r2SCAN+rVV10 gives amorphous Ge5Se54Te41 (remark: a learned potential made the glass) a mass density ρm of 4.996 g/cm^3, an elastic modulus of 17.4 GPa, an average CN of 2.21, a mean bond length of 2.564 Å and an energy of formation ΔEf of 0.0578 eV atom⁻¹.